HSEsol gives cubic CsTlMnCl6 (space group F-43m, no. 216) a calculated VBM–CBM gap of 0.69 eV.

r²SCAN predicts that monoclinic LaTiAg6 (space group Pm, no. 6) has a crystal density of 8.72 g/cm³, an energy relative to the most stable decomposition products of 25 meV atom⁻¹, a cohesive energy (E_coh) of 3.37 eV/atom and a N(E_F) of 0.46 per eV per atom.

r²SCAN gives the (102) surface of WFe4SiB2 (space group I4/mcm) a specific surface energy of 2.38 J/m^2.

r²SCAN predicts that the (10-11) face of trigonal CaSi10N14 (space group P3m1, no. 156) (remark: may be polar) has a specific surface energy of 1.99 J/m^2.

r²SCAN gives orthorhombic LiAgF4 (space group Pbcm, no. 57) a mean atomic volume of 11.9 Å3/atom.

r2SCAN+U predicts that monoclinic CsFeO2 (space group C2, no. 5) has a mean atomic volume of 24.6 Å3/atom.

r2SCAN+rVV10 gives rhombohedral ScC6N9 (space group R32, no. 155) (nonmagnetic calculation) a heat of formation of 0.01 eV/atom.

PBEsol against the same mixture relaxed again gives rhombohedral Ti5B8N (space group R-3m, no. 166) (compare: mixture) a PBEsol energy relative to the mixture of competing phases of 31 meV atom⁻¹.

r²SCAN gives ZrFe2Ge2 (space group I4/mmm) a crystal density of 7.51 g/cm³, an energy relative to the most stable decomposition products of 50 meV atom⁻¹, a cohesive energy (E_coh) of 4.91 eV/atom and a N(E_F) of 0.28 per eV per atom.

r²SCAN predicts that tetragonal Cs3AuSn4 (space group P-4m2, no. 115) has a magnetic moment of 0.00 μB per atom.

r²SCAN gives CaSc2Si2 (space group P42/mnm) a mean atomic volume of 21.5 Å3/atom.

r2SCAN+rVV10 predicts that Cu2Hg2O5 (space group P-1) has a crystal density of 9.36 g/cm³, an energy relative to the most stable decomposition products of 49 meV atom⁻¹ and a cohesive energy (E_coh) of 3.20 eV/atom.